{"formula": "Ta₂W₃", "sg": "R3̄m", "case": "(112̄0)-oriented surface, d_slab = 9.0 Å", "xc": "hybrid DFT (HSE06)", "calculated band gap [eV]": 0.00}
{"formula": "Ru3RhAl4", "sg": "P4/mmm", "case": "Cd substituting for Al (next to 4 Rh and 4 Ru), 1 in 16", "xc": "rVV10", "substitution energy [eV]": 2.70}
{"formula": "GaAl₄P₂As₃", "sg": "Imm2", "xc": "hybrid DFT (HSE06)", "volume [Å³ per atom]": 21.8}
{"formula": "CuMn₅S₈", "sg": "F4̄3m", "case": "neutral Cu self-interstitial, calculated in a cell of 28 atoms", "xc": "hybrid DFT (HSE06)", "density of states within about 0.4 eV of the Fermi level [states/eV per atom]": 0.243, "spin polarisation near the Fermi level [%]": 98.11, "net spin moment of the cell [μB]": 21, "largest spin moment on one atom [μB]": 3.899}
{"formula": "Y2C3N6", "sg": "P-1", "case": "Cr substituting for Y, 1 in 6", "xc": "DFT (r2SCAN)", "lattice constant a [Å]": 3.668, "lattice constant b [Å]": 5.180, "lattice constant c [Å]": 7.467, "mean distance from the doped site to its 7 nearest neighbours [Å]": 2.236, "change in volume per atom [%]": -2.956}
{"formula": "In₂B₂₅P₂₇", "sg": "I4̄m2", "case": "pair in the middle configuration", "xc": "DFT (r2SCAN)", "interaction energy of the pair (negative for attraction) [eV]": -0.815}
{"formula": "YFe₄P₁₁Se", "sg": "Cm", "xc": "DFT (PBEsol)", "remark": "doubtful: the average over energy may be far from the value at the Fermi level itself, and can even change the other way", "density of states within about 0.4 eV of the Fermi level [states/eV per atom]": 0.127}
{"formula": "ordered Ge₀.₈Si₀.₂", "sg": "Cm", "case": "P on the Si site (site 2 of 2), 1 out of 6", "xc": "DFT (PBEsol)", "substitution energy [eV]": 0.47}
{"formula": "Ti₂Au", "sg": "I4/mmm", "xc": "EAM (force field)", "remark": "doubtful: it relaxed to a cell whose proportions differ from the given one's by over 8%", "elastic constant C44 [GPa]": 43.18, "Poisson's ratio (Hill average)": 0.387, "longitudinal speed of sound in a polycrystal [km/s]": 4.023, "transverse speed of sound in a polycrystal [km/s]": 1.730, "elastic Debye temperature [K]": 222.1}
{"formula": "LiBeN", "sg": "P21/c", "xc": "hybrid DFT (HSE06)", "calculated widest gap near the Fermi level [eV]": 3.922, "calculated gap between filled and empty levels [eV]": 3.922}
{"formula": "Fe₂Hf₃Si₄", "sg": "C2/m", "case": "(010)-oriented surface, d_slab = 7.8 Å", "xc": "DFT (r2SCAN)", "calculated band gap [eV]": 0.00}
{"formula": "TaB₂ (tantalum diboride)", "sg": "I4₁/amd", "case": "(100)-oriented surface, d_slab = 9.5 Å", "xc": "HISS", "remark": "doubtful: it includes the strain energy of another functional's geometry", "surface energy [J/m²]": 2.71}
{"formula": "Hf4VC5", "case": "(001) film, about 11 Å thick ({100} on the underlying cubic axes), with Ge for the outermost C", "xc": "hybrid DFT (HSE06)", "density of states within about 0.2 eV of the Fermi level [states/eV per atom]": 0.414}
{"formula": "ZrRh5P", "sg": "P4/mmm", "case": "neutral H interstitial, 28-atom cell", "xc": "SG4", "density of states within about 0.4 eV of the Fermi level [states/eV per atom]": 0.663}
{"formula": "Cu₃Zn", "sg": "I4/mmm", "xc": "DFT (PBEsol)", "density of states within about 0.4 eV of the Fermi level [states/eV per atom]": 0.286}
{"formula": "Mg₃La₄Co₂", "sg": "P2/m", "xc": "SevenNet-l3i5 (machine-learned potential)", "remark": "without LO-TO splitting", "highest zone-center phonon frequency [cm⁻¹]": 239}
{"formula": "Hf₃SSe₂Te₃", "sg": "R3", "xc": "BEEF-vdW", "volume [Å³ per atom]": 29.7}
{"formula": "TmHg", "sg": "Pm3̄m", "case": "(110)-oriented surface, d_slab = 10.4 Å", "xc": "SevenNet-0 (machine-learned potential)", "surface energy [J/m²]": 0.65}
{"formula": "L12 NbRu3", "sg": "Pm-3m", "case": "W substituting for Nb, 1 in 8", "xc": "DFT (LDA)", "density of states within about 0.4 eV of the Fermi level [states/eV per atom]": 1.080}
{"formula": "SrPd₆Sb₄", "sg": "P6̄m2", "xc": "DFT (r2SCAN)", "density of states within about 0.4 eV of the Fermi level [states/eV per atom]": 0.440}
{"formula": "Ca₂CrTaO₆", "sg": "C2/m", "case": "neutral antisite Cr on the Ca sublattice, calculated in a cell of 40 atoms", "xc": "hybrid DFT (HSE06)", "remark": "not the ground state", "calculated widest gap near the Fermi level [eV]": 3.066, "calculated gap between filled and empty levels [eV]": 3.066, "net spin moment of the cell [μB]": 16, "largest spin moment on one atom [μB]": 3.331}
{"formula": "HfMoPt₄Si₆", "sg": "Pm", "case": "Al on the Si site (next to 2 Hf, 2 Mo and 2 Pt), 1 out of 12", "xc": "PET-OMat-S (machine-learned potential)", "substitution energy [eV]": 0.39}
{"formula": "alpha-diplatinum silicide", "case": "Mn on the Si site, 1 out of 8", "xc": "DFT (r2SCAN)", "remark": "doubtful: the cell's symmetry or starting geometry may have kept it from a lower structure", "density of states within about 0.4 eV of the Fermi level [states/eV per atom]": 0.340}
{"formula": "Fe5Al3", "sg": "Cmmm", "xc": "DFT (PBEsol)", "lattice constant a [Å]": 5.621, "lattice constant b [Å]": 7.970, "lattice constant c [Å]": 3.976, "density [g/cm³]": 6.716, "mean distance to the nearest neighbour [Å]": 2.418, "mean distance from Fe to its 8 nearest neighbours [Å]": 2.433}
{"formula": "LiIrF₆", "sg": "R3̄", "xc": "vdW-DF-C09", "density of states within about 0.4 eV of the Fermi level [states/eV per atom]": 0.530, "spin polarisation near the Fermi level [%]": -84.13, "largest spin moment on one atom [μB]": 1.152}
{"formula": "SrCaSi", "sg": "F-43m", "case": "(110) surface, 10.4 Å film", "xc": "DFT (r2SCAN)", "electron affinity [eV]": 2.52}
{"formula": "ordered HfS₁.₅Te₀.₅", "case": "As on the Te site in a sheet, 1 out of 6", "xc": "hybrid DFT (HSE06)", "work function [eV]": 5.73}
{"formula": "TiVMo₂N₄", "sg": "P6̄m2", "xc": "hybrid DFT (HSE06)", "density of states within about 0.4 eV of the Fermi level [states/eV per atom]": 0.298}
{"formula": "Nb₈Sn", "sg": "I4/mmm", "case": "(110)-oriented surface, d_slab = 13.9 Å", "xc": "hybrid DFT (HSE06)", "work function [eV]": 4.54}
{"formula": "Tb₂Fe₂CSi₂", "sg": "C2/m", "xc": "hybrid DFT (HSE06)", "calculated band gap [eV]": 0.00}
{"formula": "BH₃S", "sg": "Pmc2₁", "case": "Se on the S site, 1 out of 12", "xc": "LAK", "remark": "doubtful: it includes the strain energy of another functional's geometry", "substitution energy [eV]": 0.70}
{"formula": "Ba2V3O9", "sg": "P21", "case": "Ta substituting for V (site 2 of 3), 1 in 6", "xc": "hybrid DFT (HSE06)", "substitution energy [eV]": -0.46}